First-principles data

Calculations on Ba16Zr3Ti12RuO48 (P1) with HSEsol (remark: the magnetic order is undecided) yield a largest atom-resolved magnetic moment of 1.08 μB and a saturation magnetization of 0.02 T.

With r2SCAN, we obtain for Y3Au (Pnma) a largest atom-resolved magnetic moment of 0.06 μB, a saturation magnetization of 0.05 T, a Fermi-level spin polarization magnitude of 10 % and an energy advantage of parallel spin alignment over the best alternative arrangement of 6 meV per magnetic atom.

Calculations on Bi24CrSb7Te48 (Cm) with r²SCAN+rVV10 (remark: the magnetic order is undecided) yield a largest atom-resolved magnetic moment of 3.27 μB, a saturation magnetization of 0.01 T and an energy advantage of parallel spin alignment over the best alternative arrangement of 0.0 meV per magnetic atom.

With r²SCAN+rVV10, we obtain for GdO(NO2) (Aem2) a largest atom-resolved magnetic moment of 6.86 μB, a saturation magnetization of 0.00 T and an energy advantage of parallel spin alignment over the best alternative arrangement of -4 meV per magnetic atom.